First-principles data

With r2SCAN+rVV10, we obtain for MoF₆ on Ge(100)(2×1) with a single OH and a single H on each dimer, the OH groups aligned on one side of the row (coverage 0.78 per nm², intact) (remark: the gap nearly closes, so it's sensitive to the cell and method) a shortest bond from adsorbate Mo to surface O of 2.12 Å, a shortest hydrogen bond (O-H···F, from the surface's H to the acceptor) of 2.01 Å and a largest change in Mo-F bond length on adsorption of 0.104 Å.